Sn₂Ge₄Se₂TeS₃ (#8) | GGA-PBEsol | mean distance from Te to its 3 nearest neighbours 2.856 Å | mean distance from S to its 3 nearest neighbours 2.593 Å
Y₂Zn₆In (#164) | BEEF-vdW (remark: doubtful: it includes the strain energy of another functional's geometry) | formation energy -0.28 eV/atom
KCaBiI₆ (#149) | r2SCAN+D3(BJ)-ATM | mean electronic relative permittivity 3.851 | long-wavelength refractive index (mean over directions) 1.962 | birefringence (extraordinary less ordinary index) -0.130
La₂GaFeO₆ (#148) | optB86b-vdW (remark: not the ground state) | largest spin moment on one atom 3.950 μB
Ti₂V₃S₄Se₆ (#156), at the lattice parameters of Ti₂Sn₃S₄Se₆ | rVV10 (remark: without LO-TO splitting) | highest zone-center phonon frequency 281 cm-1
HfTiN₂S (#107), biaxially strained by -0.5% in the (001) plane | LC-ωPBE+SOC (remark: without LO-TO splitting) | highest zone-center phonon frequency 718 cm-1
HfZr₂CN₂ (#44) | GGA-PBEsol | longitudinal speed of sound in a polycrystal 7.336 km/s | transverse speed of sound in a polycrystal 4.371 km/s | elastic Debye temperature 629.7 K
CeZrPd₂Sb₂ (#12) | HSE | calculated band gap 0.00 eV
Sc₄Cu₄O₄SSe₃ (#99) | GGA-PBEsol (remark: doubtful) | lattice thermal conductivity along the c axis at 300 K 0.680 W/(m K)
Pt₃Ag₂Cu (#164), ε_[112̄0] = +2%, uniaxial | GGA-PBEsol | volume 15.0 Å³/atom
Cd₃STe₂ (#164) | GGA-PBEsol | volume 24.4 Å³/atom
Mo₃Pb (#223) | PET-OMAD-S (machine-learned potential) | shear modulus (Hill average) 94.10 GPa | Young's modulus (Hill average) 246.7 GPa | elastic constant C11 399.9 GPa | elastic constant C12 126.1 GPa | elastic constant C44 72.92 GPa | Poisson's ratio (Hill average) 0.311